| Formula | Space group | Functional | Remark | Energy of mixing from Y3RhAl3Ge2 and Y3RhIn3Ge2 in the P-62m structure [meV/atom] |
|---|---|---|---|---|
| ordered Y3RhAl0.5In2.5Ge2 | Amm2 | GAM | doubtful: it includes the strain energy of another functional's geometry | 6.825 |